transition-state theory on r²SCAN+rVV10 predicts that the reaction La-O-H* + Ti(OMe)4 → La-O-Ti(OMe)3* + MeOH (next cycle's ligand exchange; following O-H* + LaCp3 → O-La(C5H5)2* + CpH and then O-La(C5H5)2* + H2O → O-La(C5H5)(OH)* + CpH and then O-La(C5H5)(OH)* + H2O → O-La(OH)2* + CpH; the grafted La is bonded to two O and two OH of the surface) on (101) face of α-cristobalite (SiO2) bearing 4.9 single silanols (≡Si–OH) per square nanometre (simulation box cross-sectional area: 1.63 nm2) (remark: this method missed its lab check on barriers; the products lie above the transition state; the starting surface has a lower form) has a log10 of the rate constant of crossing the barrier in s⁻¹ (from the adsorbed state, 100 °C) of 3.1, a log10 of the rate constant of crossing the barrier in s⁻¹ (from the adsorbed state, 200 °C) of 5.1, a log10 of the rate constant of crossing the barrier in s⁻¹ (from the adsorbed state, 300 °C) of 6.4 and a log10 of the rate constant of crossing the barrier in s⁻¹ (from the adsorbed state, 400 °C) of 7.3.